Simulation summary

Formula; Symmetry; Case; Method; Result
FeCoAl2; I4/mmm; -; r²SCAN; "Co–Al nearest-neighbor distance 2.50 Å; Fe–Al nearest-neighbor distance 2.50 Å"
Ca2Ru2As2N; C2/m, No. 12; -; r²SCAN; "mean Bader effective charge Q_B of Ca 1.42 e; mean Bader effective charge Q_B of Ru 0.01 e; mean Bader effective charge Q_B of As -0.78 e; mean Bader effective charge Q_B of N -1.31 e"
K2NpSnSe4; P2/m, No. 10; Mössbauer signal from 237Np nuclei; r²SCAN+rVV10; isomeric shift of Np referred to NpAl2 2 mm/s
NaGaSn2Br6; R3, No. 146; -; r²SCAN+rVV10; "effective mass of conduction electrons within the a–b plane 1.2 mₑ; c-axis electron effective mass 0.92 mₑ"